{"formula": "Al6As5Sb", "sg": "R3", "xc": "HSE", "calculated widest gap near the Fermi level [eV]": 2.107, "calculated gap between filled and empty levels [eV]": 2.107}
{"formula": "B2S2O9", "case": "neutral O vacancy defect (site 5 of 5) in a sheet, 52-site supercell", "xc": "GGA-PBEsol", "calculated widest gap near the Fermi level [eV]": 5.900, "calculated gap between filled and empty levels [eV]": 5.900}